Compound	Symmetry	System	Functional	Remark	Result
CdAlRhS4	P4122	-	r²SCAN	-	energy above hull 0.0 meV/atom; cohesive energy 4.07 eV/atom; density 4.60 g/cm³
CaCo$_2$SbN	Cmcm	-	r²SCAN	-	field gradient Vzz (N) -2.53 ×10²¹ V/m²; field gradient's asymmetry (N) 0.84; quadrupole coupling size (N) 1.25 MHz; highest NQR line (N) 1.20 MHz
Au$_2$In$_3$Ga$_9$	Immm	-	r²SCAN	-	permittivity at 633 nm (ε1) -33; permittivity at 633 nm (ε2) 35
HfNb$_3$(PO$_4$)$_6$	R3	-	r²SCAN	-	electron mass (in the ab plane) 4.2 m_e; electron mass (along c) 5.0 m_e
Cu$_5$Au$_2$Ga$_2$	P-1	-	r²SCAN	-	resistivity times mean free path along worst axis 18.1 ×10⁻¹⁶ Ω m²
BiScIn$_2$S$_6$	P2$_1$/m	-	r²SCAN + spin-orbit coupling	-	valence spin splitting 0.00 meV; valence spin splitting coefficient α 0.00 eV Å; conduction spin splitting 0.00 meV; conduction spin splitting coefficient α 0.00 eV Å
Sr$_2$MnGaO$_5$	Fmmm	-	r²SCAN + spin-orbit coupling	-	magnetic anisotropy constant 0.88 MJ/m³; magnetic anisotropy energy 0.66 meV per magnetic atom
TlCrSeO$_6$	P312	-	r²SCAN	-	formation energy -1.2 eV per atom
Hf$_4$NiPt$_3$	Pm	-	r²SCAN	-	elastic constant (C11) 254 GPa; elastic constant (C12) 166 GPa; elastic constant (C13) 151 GPa; elastic constant (C22) 265 GPa; elastic constant (C23) 152 GPa; elastic constant (C33) 205 GPa
Ba$_6$RhF	C2/m	-	r²SCAN+rVV10	-	mean Bader charge (Ba) 0.51 e; mean Bader charge (Rh) -2.15 e; mean Bader charge (F) -0.93 e
Ca$_3$Zn$_2$P$_4$	C2/m	-	r²SCAN	-	states at the Fermi level per eV per atom of its element (Ca 3d) 0.056; states at the Fermi level per eV per atom of its element (Zn 3d) 0.003; states at the Fermi level per eV per atom of its element (P 3p) 0.078
Tl$_2$BaTe$_2$	R-3m	-	r²SCAN+rVV10	-	bulk over shear modulus 1.83; longitudinal sound speed 2.51 km/s; transverse sound speed 1.41 km/s; mean sound speed 1.57 km/s; Debye temperature 139 K; minimum lattice thermal conductivity 0.26 W/(m K)
SrYAuSe3	Cmcm	-	r²SCAN+rVV10	-	field gradient Vzz (Sr) -1.77 ×10²¹ V/m²; field gradient's asymmetry (Sr) 0.86; quadrupole coupling size (Sr) 13.1 MHz; highest NQR line (Sr) 2.04 MHz; field gradient Vzz (Y) 2.70 ×10²¹ V/m²; field gradient's asymmetry (Y) 0.40
NbVPd$_2$	P4/mmm	-	r²SCAN	-	field gradient Vzz (Nb) -1.80 ×10²¹ V/m²; field gradient's asymmetry (Nb) 0.02; quadrupole coupling size (Nb) 13.9 MHz; highest NQR line (Nb) 2.32 MHz; field gradient Vzz (V) -2.73 ×10²¹ V/m²; field gradient's asymmetry (V) 0.16
Ba$_3$LuRuIrO$_9$	P6$_3$mc	-	r²SCAN	-	electron density of states mass 5.4 m_e; effective density of conduction states at 300 K 3.1e+20 per cm³; distance to the next conduction band of its spin 0.00 eV; hole mass 5.7 m_e; hole density of states mass 7.7 m_e; effective density of valence states at 300 K 5.4e+20 per cm³
Ba$_6$Mg$_5$In	Immm	-	r²SCAN	-	shear modulus 11.7 GPa; Young's modulus 28.8 GPa; Poisson ratio 0.23; density 3.56 g/cm³; hydrostatic bulk modulus 17.8 GPa; universal anisotropy index 1.9
CsRbAg2Br4	P4/mmm	-	r²SCAN+rVV10	-	electron effective mass 0.34 electron masses
Pd$_2$TaAl	P4/mmm	-	r²SCAN	-	mean Bader charge (Pd) -1.42 e; mean Bader charge (Ta) 0.96 e; mean Bader charge (Al) 1.88 e
Sr$_2$NpO$_4$	Pbam	-	r²SCAN	-	electron effective mass 5.80 electron masses
orthorhombic Ba2FeMoO6 (barium ferromolybdate)	Immm, orthorhombic	-	r²SCAN+U	elastically unstable	elastic constant (C11) 254 GPa; elastic constant (C12) 72.1 GPa; elastic constant (C13) 95.4 GPa; elastic constant (C22) 251 GPa; elastic constant (C23) 98.4 GPa; elastic constant (C33) 199 GPa
YScAsTe	R3m	-	r²SCAN+rVV10	-	mean Bader basin volume (Y) 17.1 Å³; mean Bader basin volume (Sc) 11.7 Å³; mean Bader basin volume (As) 32.1 Å³; mean Bader basin volume (Te) 38.0 Å³
Ti$_2$Cr$_2$C$_3$	C2/m	-	r²SCAN	-	elastic constant (C46) -14.7 GPa
LaAl5	Cmmm	-	r²SCAN	-	volume 20 Å³ per atom
MgNb$_3$O$_8$	Cm	-	r²SCAN	-	elastic constant (C44) 37.8 GPa; elastic constant (C55) 40.8 GPa; elastic constant (C66) 41.8 GPa; elastic constant (C15) -4.7 GPa; elastic constant (C25) -4.4 GPa; elastic constant (C35) 5.1 GPa
Na2NiInF7	Pnma	-	r²SCAN+U	-	hole mass (along b) 3.1 m_e; hole mass (along a) 16 m_e; hole mass (along c) 30 m_e
BiMnSn$_2$Te$_5$	P2$_1$	-	r²SCAN+rVV10	-	field gradient Vzz (Bi) -20.1 ×10²¹ V/m²; field gradient's asymmetry (Bi) 0.25; quadrupole coupling size (Bi) 205 MHz; highest NQR line (Bi) 34.1 MHz; field gradient Vzz (Mn) -1.70 ×10²¹ V/m²; field gradient's asymmetry (Mn) 0.51
C8H8ClN3O5Ru	P-1	-	r²SCAN+rVV10	-	energy above hull 246 meV/atom; cohesive energy 4.93 eV/atom; density 2.13 g/cm³
Ca$_2$La$_3$Sb$_3$O$_{14}$	R-3m	121Sb Mössbauer spectrum	r²SCAN	-	isomer shift against InSb (Sb) 7.94 mm/s; quadrupole coupling (Sb) 6.54 mm/s; field gradient Vzz (Sb) -14.9 ×10²¹ V/m²; field gradient's asymmetry (Sb) 0.08
CsAuCl$_2$	P6$_3$/mmc	-	r²SCAN+rVV10 shifted to the HSE06 gap	-	refractive index at 589 nm (across c) 1.53; refractive index at 589 nm (along c) 1.68
Zr$_3$CoNiPtAl$_3$	P-6	-	r²SCAN	-	quadrupole coupling size (Co) 81.3 MHz; highest NQR line (Co) 17.4 MHz; field gradient Vzz (Ni) 3.50 ×10²¹ V/m²; field gradient's asymmetry (Ni) 0.00; quadrupole coupling size (Ni) 13.7 MHz; highest NQR line (Ni) 6.85 MHz
Zn$_4$InSn	F-43m	-	r²SCAN	-	nearest neighbours (Zn–Zn) 2.68 Å; nearest neighbours (Zn–In) 3.16 Å; nearest neighbours (Zn–Sn) 3.16 Å
C$_6$H$_4$MoN$_6$O$_8$Zn$_2$	I-42m	-	r²SCAN+rVV10	-	electrons per atom (filled shells, Zn 3d) 9.9; band centre from the valence band top (filled shells, Zn 3d) -4.36 eV; electrons per atom (filled shells, Mo 4d) 3.4; band centre from the valence band top (filled shells, Mo 4d) -4.05 eV; electrons per atom (filled shells, C 2p) 2.6; band centre from the valence band top (filled shells, C 2p) -4.60 eV